DFT results

With r²SCAN+rVV10, we obtain for SiMeCl3 adsorbed on α-quartz SiO2(0001) with 9.7 geminal silanols per nm² (molecular adsorption, coverage 0.70 nm⁻²) (remark: this method missed its lab check) an adsorption energy (negative if bound) of -0.38 eV. With PBEsol on rescaled r²SCAN geometries, we obtain for a freestanding [111]-oriented nanowire, 0.85 nm in diameter, of nickel monoaluminide (space group Pm-3m) (24 atoms per unit cell, composition Al12Ni12, T = 300 K, transport along the wire axis) (remark: not checked against measurements) a ballistic conductance (Fermi level shifted by -0.2 eV) of 6.39 G₀, a ballistic conductance (Fermi level shifted by -0.1 eV) of 7.20 G₀, a ballistic conductance (Fermi level shifted by +0.1 eV) of 7.60 G₀ and a ballistic conductance (Fermi level shifted by +0.2 eV) of 8.59 G₀. With HSE06 (partly with r²SCAN force constants) + T-matrix and Boltzmann transport, we obtain for the In_Be defect in wurtzite beryllium oxide (space group P63mc) (defect charge +1, conc. 1E20 cm-3, w/o free-carrier scattering, directional avg.) (remark: the same calculation in r2SCAN missed its lab check on dopants that give free carriers; from a small supercell, whose images affect the defect strongly) a lattice thermal conductivity at 300 K (with only the defect's mass change) of 192 W/(m K). With LAK, we obtain for LuNiC2 (space group Amm2) (remark: not checked against measurements; the lattice has imaginary phonons at 295 K in one or more functionals) a ballistic conductance per area (across the (111) plane) of 0.431 ×10¹⁵ S/m² and a ballistic conductance per area (mean over all planes) of 0.353 ×10¹⁵ S/m². With r²SCAN on r²SCAN+rVV10 geometries, we obtain for the reaction Zn-O + H2O → Zn-OH + H-O of one molecule with one Zn-O bond in amorphous Zn2SiO4 (at one 2.07 Å bond picked as typical, with the attacked Zn bonded to 5 O, and the leaving O to 1 Si and 3 Zn at angles of 96°, 117° and 121° to the bond) (remark: barely checked against measurements; a learned potential made the glass; other bonds change too; probably about 0.2 eV too low, to judge by coupled cluster on molecules; the search is unsure in glasses with a metal; a higher saddle may lie on the way) a transition-state energy (relative to the free gas and the empty glass) of 1.41 eV and an activation barrier (from the molecule's lowest state beside the bond) of 0.65 eV. With RPBE//rev-vdW-DF2, we obtain for the (110) surface of Rh2Si (space group Pnma) (outer planes as cut: Rh/Si/Si/Rh at depths of 0.0/0.2/0.4/0.6 Å, axes: 5.5 × 3.9 × 7.4 Å) (remark: not checked against measurements) a work function of 4.40 eV. With r2SCAN meta-GGA, we obtain for a Br atom occupying an As lattice site in ZB gallium arsenide a unpaired electrons (charge +2) of 0.0, a unpaired electrons (charge +1) of 1, a unpaired electrons (charge 0) of 0.0 and a local moment on the Br atom (charge +1, in its PAW sphere) of 0.05 μB. With DD-PBE0, we obtain for Cl_O in amorphous In-Ga oxide (In:Ga = 3:1) (at an O site with original Ga–O bonds of 1.84 and 1.98 Å and In–O bonds of 2.24 and 2.43 Å) (remark: a learned potential made the glass; not checked against measurements; one site in one model; includes a lasting rearrangement of the glass) a reaction energy of filling the O vacancy (negative if favourable) (from ½Cl2, charge 0 when empty and +1 when filled, Fermi level at the conduction band minimum) of -1.67 eV and a reaction energy of filling the O vacancy (negative if favourable) (from ½Cl2, charge +2 when empty and +1 when filled, Fermi level at the conduction band minimum) of -1.26 eV. Calculations on electron-impact cracking of CF3OCHF2 gas to CF3OCF2⁺ + H + 2e⁻ (parent molecule: difluoromethyl trifluoromethyl ether) with ωB97M-V//ωB97X-D3(BJ) yield a thermochemical threshold energy at 0 K of 12.47 eV. Calculations on the reaction WSF3(g) → WSF2(g) + F(g) with ωB97M-V//ωB97X-D3(BJ) (remark: not checked against measurements) yield a bond dissociation energy at 0 K of 4.83 eV. Calculations on a-In-Zn-O (In:Zn = 2:1) containing an O_i defect (at a site where it rests at charge 0 as a peroxide ion, with O bonded to Zn at 2.03 Å, In at 2.18 Å, Zn at 2.44 Å, and O bonded to Zn at 2.09 Å, In at 2.28 Å, In at 2.56 Å, Fermi level at the conduction band minimum, against ½O2) with DD-PBE0 (remark: a learned potential made the glass; not checked against measurements, and a related check on crystals missed; a single hole may be bound too weakly; one site in one model) yield a formation energy (charge -1) of 0.46 eV. With PBE0-D3(BJ) on r²SCAN+rVV10 geometries, we obtain for the reaction Si-Si + NH3 → Si-NH2 + H-Si of one molecule with one Si-Si bond in hydrogenated amorphous silicon, with 10% H (modelled as H12Si108) (at one 2.48 Å bond picked for a low transition state, with the attacked Si bonded to 1 H and 3 Si, and the leaving Si to 4 Si at angles of 101°, 118° and 126° to the bond) (remark: a learned potential made the glass; the highest of 2 saddles) a computed gap of the cell at Γ (at the transition state) of 2.20 eV.